{"formula": "Cr1 Mn1 Si2", "sg": "P2₁, #4", "xc": "PBEsol, quasi-harmonic to first order", "PBEsol coefficient of linear thermal expansion (CLTE) at 300 K, averaged over the three axes [ppm/°C]": 6.9, "mean linear CTE (300–1000 K, PBEsol) [ppm/°C]": 7.65, "mode-averaged Grüneisen parameter at 300 K calculated with the PBEsol functional": 1.31, "isochoric thermal pressure coefficient at 300 K calculated with the PBEsol functional [MPa/K]": 4.09}
{"formula": "Hf2 N3 Ti2", "sg": "C2/m, #12", "xc": "Ziman's formula (on r2SCAN's electron-phonon coupling, with PBEsol's spin-orbit correction)", "phonon-limited temperature coefficient of resistivity α (300 K) [% per K]": 0.446}
{"formula": "Ga11 Nb1 O28 Pr6", "sg": "C2, #5", "xc": "r²SCAN", "formation enthalpy [eV per atom]": -2.69}
{"formula": "Al2 Ge1 Zr1", "sg": "I4/mmm, #139", "xc": "r2SCAN+rVV10", "formation enthalpy [eV per atom]": -0.49}
{"formula": "Nd3 P1 S3", "sg": "R3c, #161", "xc": "r2SCAN, Reuss's bound at 300 K", "BR (300 K, r2SCAN) [GPa]": 73.2}
{"formula": "Ga3 Mg4 Rh1", "sg": "Pmm2, #25", "xc": "r²SCAN", "volume [Å^3/atom]": 17.9}
{"formula": "Ba2 Cr1 Nb1 O6", "sg": "R-3m, #166", "xc": "r²SCAN", "elastic shear modulus [GPa]": 63, "Young's modulus E [GPa]": 163}
{"formula": "LuNiO3", "sg": "P21/c", "xc": "Meep, on r2SCAN+U with the gap of HSE06", "WGP ER (λ = 193 nm) [dB]": 11.4, "WGP transmission T (λ = 193 nm) [%]": 46}
{"formula": "β-K2SO4-type dibarium silicate", "case": "gap: HSE06, wavelength: 589, thickness: 500", "xc": "r²SCAN", "computed Kane energy EP of the lowest direct interband transition [eV]": 0.33}
{"formula": "(12-33) Mo3 Nb4 W2 surface", "sg": "P-3m1, #164", "xc": "r²SCAN", "surface energy σ [J/m2]": 3.13}
{"formula": "Ni1 Rh1 Sr1", "sg": "Imma, #74", "xc": "r²SCAN", "remark": "the magnetic order is undecided", "net spin moment [μB/atom]": 0.00}
{"formula": "S1 Se4 Zn5", "sg": "I-4, #82", "case": "temperature: 300", "xc": "Boltzmann equation in r2SCAN", "average κL at 300 K (BTE, r2SCAN) [W m-1 K-1]": 15.84, "κ_lat along the lowest-conductivity axis (T = 300 K, BTE, r²SCAN) [W m-1 K-1]": 15.32, "r2SCAN Boltzmann-transport lattice thermal conductivity anisotropy (highest/lowest direction) at 300 K": 1.05, "mean ratio of phonon line width to phonon frequency at 300 K (DFT-BTE, r2SCAN) [%]": 1.16, "relative coherence contribution to the lattice thermal conductivity at 300 K (BTE, r2SCAN) [%]": 1.01}
{"formula": "Be2SnSiP4", "sg": "I-4", "xc": "r²SCAN", "aa component of the lattice thermal conductivity tensor at 300 K (BTE with r2SCAN force constants) [W m-1 K-1]": 46.27, "lattice contribution to the thermal conductivity along b at 300 K (Boltzmann transport, r2SCAN meta-GGA) [W m-1 K-1]": 46.27, "lattice thermal conductivity along [001] at 300 K obtained by solving the BTE with r2SCAN force constants [W m-1 K-1]": 36.89, "κ-weighted median phonon MFP (r2SCAN, BTE, 300 K) [nm]": 512.2, "κL (avg., isotopically pure, 300 K, r2SCAN-BTE) [W m-1 K-1]": 47.53, "4ph scattering rate Γ_4ph normalised by the total rate for heat-carrying modes at 300 K (BTE with r2SCAN force constants) [%]": 4.6}
{"formula": "BaCdAsF", "sg": "P4/nmm", "xc": "r2SCAN+rVV10", "bulk elastic modulus [GPa]": 53}
{"formula": "chalcopyrite silver aluminum ditelluride", "xc": "Boltzmann equation in r2SCAN", "relative coherence contribution to the lattice thermal conductivity at 300 K (BTE, r2SCAN) [%]": 4.96, "r2SCAN Boltzmann-transport lattice thermal conductivity anisotropy (highest/lowest direction) at 300 K": 1.05, "κ_lat along the lowest-conductivity axis (T = 300 K, BTE, r²SCAN) [W m-1 K-1]": 1.56, "mean ratio of phonon line width to phonon frequency at 300 K (DFT-BTE, r2SCAN) [%]": 2.55, "average κL at 300 K (BTE, r2SCAN) [W m-1 K-1]": 1.62, "r²SCAN κl,avg at T = 300 K and grain size d = 50 nm [W m-1 K-1]": 0.8}
{"formula": "Bi2 Ca1 O6", "sg": "P-31m, #162", "xc": "r²SCAN", "bulk elastic modulus [GPa]": 91}
{"formula": "tetragonal zirconium trialuminide", "xc": "isotropic Eliashberg theory in r2SCAN", "Tc from the isotropic Eliashberg equations using r2SCAN with any SOC correction applied [K]": 0.0}
{"formula": "NaZn2GaTe4", "sg": "I-42m", "xc": "HSE06", "computed minimum vertical gap between the valence and conduction bands [eV]": 1.92}
{"formula": "HfZrCu2Ga2", "sg": "P-6m2", "xc": "isotropic Eliashberg theory in PBEsol", "isotropic Eliashberg Tc [K]": 0.0}
{"formula": "In2 Sb1 Te1", "sg": "P4/mmm, #123", "xc": "the Boltzmann equation for a metal (r2SCAN, scaled by Ziman's formula, with PBEsol's spin-orbit correction)", "electron-phonon resistivity at 77 K in the Ziman approximation [micro-ohm cm]": 4.81}
{"formula": "Ca1 Mn1 Na1 O4", "sg": "Cmcm, #63", "xc": "r2SCAN, with a whole hole", "O K-edge XANES first-peak cross section (full core hole) [Mb]": 0.913, "O K-edge first-peak energy with a full core hole [eV]": 529.7, "energy of the first inflection in the oxygen K-edge XANES in the full core-hole (FCH) approximation [eV]": 529.1, "O K-edge XANES main peak position with a full core hole [eV]": 529.7}
{"formula": "Cd1 Cs1 Lu1 Te3", "sg": "Cmcm, #63", "xc": "r2SCAN+rVV10", "aa component of the lattice thermal conductivity tensor at 300 K (BTE with r2SCAN force constants) [W m-1 K-1]": 1.66, "lattice contribution to the thermal conductivity along b at 300 K (Boltzmann transport, r2SCAN meta-GGA) [W m-1 K-1]": 0.47, "lattice thermal conductivity along [001] at 300 K obtained by solving the BTE with r2SCAN force constants [W m-1 K-1]": 1.19, "κ-weighted median phonon MFP (r2SCAN, BTE, 300 K) [nm]": 16.2, "κL (avg., isotopically pure, 300 K, r2SCAN-BTE) [W m-1 K-1]": 1.11, "4ph scattering rate Γ_4ph normalised by the total rate for heat-carrying modes at 300 K (BTE with r2SCAN force constants) [%]": 12.7}
{"formula": "Ag2 Cd1 S1 Si1 Te3", "sg": "Cm, #8", "xc": "a fit to the RPA's screening (on r2SCAN's bands)", "inverse screening length μ [Å⁻¹]": 1.19}
{"formula": "N2 Sr2 Zn1", "sg": "I4/mmm, #139", "xc": "HSE06", "computed electronic band gap [eV]": 1.67}